DFT results

Ga4B3P7 in R3m was studied in PET-OMAD-S (machine-learned potential), where its formation energy per atom equals -0.18 eV/atom.